TASK predicts that interstitial H near the interface of amorphous HfO2 on amorphous In3GaZn2O8 (7.0 Å into the amorphous In3GaZn2O8 from interface 2, bonded to 1 O at charge +1, bonded to 2 In at charge -1) (remark: one site in one model; one charge is only metastable; the glass itself may hold the carrier; its depth differs with its charge; the same calculation in HSE06 missed its lab check) has a trap energy ET − EV for the +1/-1 transition, with respect to the a-In3GaZn2O8 valence band of 2.29 eV.
TASK gives O vacancy in the vicinity of the a-In3GaZn2O8/a-Al2O3 interface (d_int = 2.6 Å (in a-In3GaZn2O8, from interface #1)) (remark: one site in one model; a metastable level in HSE06; the glass itself may hold the carrier; the same calculation in HSE06 missed its lab check) a trap energy ET − EV for the +1/0 transition, with respect to the a-In3GaZn2O8 valence band of 1.27 eV.